Simulation summary

Q: What does r²SCAN on HSE06 geometries give for Co on Mg's site in MgO (space group Fm-3m) (charge -1, spin 1, about Oh symmetry, nucleus: Co with 6 O at 2.21 Å, part of the defect and with the most spin) (remark: not checked against measurements)?
A: The quadrupolar coupling constant C_Q of ⁵⁹Co is 0.00 MHz.

Q: What does PBEsol on HSE06 geometries give for substitutional Co on the Hf site in hafnon (HfO4Si) (charge +1, spin 3, about C1 symmetry, nucleus: Co with 5 O at 1.93 to 2.13 Å, part of the defect and with the most spin) (remark: not checked against measurements; a lower, rearranged state exists; the ground state is unsure)?
A: The quadrupolar coupling constant C_Q of ⁵⁹Co is 57.0 MHz.

Task: estimate the hybrid DFT (HSE06) result for substitutional Co on the Hf site in HfO4Zr (space group Pc) (polar orthorhombic phase, Hf and Zr in alternate (001) planes, charge -3, spin 1, about C1 symmetry, nucleus: Co with 3 O at 2.02 to 2.09 Å, part of the defect and with the most spin) (remark: not checked against measurements).
Answer: quadrupolar coupling constant C_Q of ⁵⁹Co 43.1 MHz and asymmetry parameter η 0.89